With DFT-PBE, we obtain for the KLi$_{2}$PS$_{4}$(100) surface (I$\bar{4}$2m) (slab thickness = 9.8 Å) an IP of 5.79 eV.
Calculations on the (100) surface of ZrO2 (P42/nmc) (9.0 Å film) with DFT (LDA) yield an IP of 5.47 eV.
Calculations on the (110) surface of Ta2O5 (Cmmm) (11.1 Å film) with DFT-r2SCAN yield an IP of 6.81 eV.
With PBEsol+U, we obtain for the NiO(101) surface (P4$_{2}$/mmc) (slab thickness = 9.7 Å) an IP of 6.14 eV. Measurements on NiO (Fm-3m) find an ionisation energy of 5.4 eV.
With DFT-HSE06, we obtain for the zinc-blende AlP(110) surface (F$\bar{4}$3m) (slab thickness = 3.9 Å) an IP of 6.55 eV.
With DFT-PBE, we obtain for a two-dimensional structure of ordered W$_{0.5}$Mo$_{0.5}$O$_{3}$ (Pmc2$_{1}$) (2L) (remark: doubtful) an IP of 8.83 eV.
Calculations on neutral tellurium on the selenium site (next to 3 Bi and 3 Sb) in a sheet of Bi$_{2}$Sb$_{2}$Se$_{3}$Te$_{3}$ (20-atom supercell) with HSE06@PBE (remark: doubtful) yield an IP of 5.91 eV.
With DFT-PBE, we obtain for the chalcopyrite AgInS$_{2}$(110) surface (slab thickness = 8.2 Å) an IP of 5.81 eV.
Calculations on the Sc$_{2}$GaN$_{3}$(10$\bar{1}$0) surface (P$\bar{3}$m1) (slab thickness = 5.4 Å) with DFT-PBE yield an IP of 5.21 eV.
With PBE+U, we obtain for the (100) surface of InCu3O2 (P2) (4.6 Å film) an IP of 4.46 eV.
With DFT-PBEsol, we obtain for the ordered Sn$_{0.5}$Ge$_{0.5}$O$_{2}$(100) surface (Cmmm) (slab thickness = 9.7 Å) an IP of 7.77 eV.
With DFT-PBEsol, we obtain for the InGa$_{2}$P$_{2}$Sb(100) surface (I$\bar{4}$m2) (slab thickness = 4.1 Å) an IP of 4.76 eV.